{"compound": "Al9MnSr", "space_group": "P63/mmc", "method": "r2SCAN", "Fermi-level density of states [per eV per atom]": 0.38}
{"compound": "Sn8RhCa4", "space_group": "Pmm2", "method": "r2SCAN", "Fermi-level density of states [per eV per atom]": 0.50}
{"compound": "Ga6PtMg2", "space_group": "C2/m", "method": "r2SCAN", "Fermi-level density of states [per eV per atom]": 0.31}
{"compound": "Zn4AuBa2Ge3", "space_group": "P-4m2", "method": "r2SCAN", "Fermi-level density of states [per eV per atom]": 0.34}
{"compound": "InCaSr2O", "space_group": "P4/mmm", "method": "r²SCAN+rVV10", "Fermi-level density of states [per eV per atom]": 0.41}
{"compound": "Al10Fe2Mg", "space_group": "Cmcm", "method": "r2SCAN", "Fermi-level density of states [per eV per atom]": 0.26}
{"compound": "La4Fe3In16", "space_group": "P4/mmm", "method": "r2SCAN", "Fermi-level density of states [per eV per atom]": 0.41}
{"compound": "GaRuSc2C", "space_group": "P4/mmm", "method": "r2SCAN", "Fermi-level density of states [per eV per atom]": 0.48}
{"compound": "Ni2RhAl3", "space_group": "P4/mmm", "method": "r2SCAN", "Fermi-level density of states [per eV per atom]": 0.37}
{"compound": "IrMgCa", "space_group": "Pnma", "method": "r2SCAN", "Fermi-level density of states [per eV per atom]": 0.45}
{"compound": "Mg2Ag3Ga8", "space_group": "C2/m", "method": "r2SCAN", "Fermi-level density of states [per eV per atom]": 0.32}
{"compound": "MoRh3Ga2", "space_group": "P4/mmm", "method": "r2SCAN", "Fermi-level density of states [per eV per atom]": 0.48}
{"compound": "Pt3BBi", "space_group": "C2/m", "method": "r2SCAN", "Fermi-level density of states [per eV per atom]": 0.43}
{"compound": "Sr2Rh2Zn15", "space_group": "R-3m", "method": "r2SCAN", "Fermi-level density of states [per eV per atom]": 0.38}
{"compound": "AlPdLa2", "space_group": "P4/mmm", "method": "r2SCAN", "Fermi-level density of states [per eV per atom]": 0.49}
{"compound": "Zr2CoPTe", "space_group": "P63/mmc", "method": "r2SCAN", "Fermi-level density of states [per eV per atom]": 0.36}